Simulation summary

r²SCAN+rVV10 run on Ag2CdSnS4 [Pmn21] finished: calculated bandgap = 0.71 eV